Calculated properties

When CaMgSn2O6 in Imm2 is calculated with DFT-PBEsol, the lowest zone-center optical phonon frequency (negative if imaginary) is 51.63 cm-1, the average high-frequency dielectric constant is 4.328 and the orientationally averaged refractive index in the long-wavelength limit is 2.080. When La2S2Te in P-3m1 is calculated with DFT-PBEsol, the lowest zone-center optical phonon frequency (negative if imaginary) is 77.66 cm-1, the orientation-averaged phonon thermal conductivity at room temperature is 4.795 W/m·K, the in-plane (⊥ c) lattice thermal conductivity at room temperature is 4.535 W/m·K, the lattice thermal conductivity κ_L along c at room temperature is 5.316 W/m·K and the directionally averaged lattice thermal conductivity at room temperature without isotope scattering is 4.863 W/m·K. When Zr2FeRh in P4/mmm is calculated with AM05, the enthalpy of formation is -0.50 eV atom⁻¹. We ran BLYP on BaZn in Pm-3m and found that its DOS near E_F (about ±0.2 eV) is 0.707 states/eV per atom and its Fermi velocity averaged over the Fermi surface is 6.559 10⁵ m/s.